First-principles data

[SCAN+rVV10] Ir2RhS6Te3 (space group C2/m, monoclinic) (remark: doubtful: it includes the strain energy of another functional's geometry): enthalpy of formation = -0.34 eV atom⁻¹
[PBEsol] Ba2NiO6Sb (space group Fm-3m, cubic): enthalpy of formation = -1.93 eV atom⁻¹
[PET-OMat-S (machine-learned potential)] CuHf2Sb3 (space group P-4m2): enthalpy of formation = -0.33 eV atom⁻¹
[r2SCAN] NbPtSn2Te8 (space group P2/m, monoclinic) (remark: doubtful: it includes the strain energy of another functional's geometry): enthalpy of formation = -0.25 eV atom⁻¹
[PBEsol] In6Pd (space group P4/mmm, tetragonal): enthalpy of formation = -0.13 eV atom⁻¹
[MACE-MPA-0 (machine-learned potential)] BiK3Nb2O9 (space group P-3m1, trigonal): enthalpy of formation = -2.14 eV atom⁻¹
[r2SCAN+rVV10] BeHgS2 (space group Cm, monoclinic): enthalpy of formation = -0.72 eV atom⁻¹
[PBEsol] Pb2CdSn3S6 (space group C2/m): enthalpy of formation = -0.50 eV atom⁻¹
[PBEsol] Ca2GaSi3 (space group Pmm2, orthorhombic): enthalpy of formation = -0.44 eV atom⁻¹
[r2SCAN] MgIn2Se4 (space group I422): enthalpy of formation = -0.67 eV atom⁻¹
[r2SCAN] PSc2Se (space group R-3m, rhombohedral): enthalpy of formation = -1.87 eV atom⁻¹
[PBEsol] BaTiF6 (barium hexafluorotitanate) (space group Fm-3m, cubic): enthalpy of formation = -3.66 eV atom⁻¹